Within a symmetry test for polarity (on r2SCAN+rVV10's structure), cubic zinc oxide (ZnO) [F-43m] is found to have an ideal polarisation reversal field of 0 MV/cm.

Within a switching path (energies and Berry phases in r2SCAN+rVV10), orthorhombic AlGaO3 [Pna2_1] is found to have an ideal polarisation reversal field of 401.1 MV/cm.

Within a switching path (energies and Berry phases in r2SCAN), trigonal Zn4MgSe5 [P3m1] is found to have an ideal polarisation reversal field of 62.8 MV/cm.

orthorhombic BeCdSe2 [Pna2_1] was studied in a switching path (energies and Berry phases in r2SCAN), where its ideal polarisation reversal field equals 37.3 MV/cm.

Within a switching path (energies and Berry phases in r2SCAN), rhombohedral BiYO3 [R3c] is found to have an ideal polarisation reversal field of 18.7 MV/cm.

orthorhombic barium zinc fluoride (BaZnF4) [Cmc2_1] was studied in a switching path (energies and Berry phases in r2SCAN+rVV10), where its ideal polarisation reversal field equals 17.7 MV/cm.

ScGaO3 [Pna21] was studied in a switching path (energies and Berry phases in r2SCAN+rVV10), where its ideal polarisation reversal field equals 288.1 MV/cm.

Within a switching path (energies and Berry phases in r2SCAN), monoclinic MoMgYNaO6 [P2_1] is found to have an ideal polarisation reversal field of 33.6 MV/cm.

monoclinic ZnMg3O4 [Cm] was studied in a switching path (energies and Berry phases in r2SCAN+rVV10), where its ideal polarisation reversal field equals 70.9 MV/cm.

B3 beryllium telluride was studied in a symmetry test for polarity (on r2SCAN+rVV10's structure), where its ideal polarisation reversal field equals 0 MV/cm.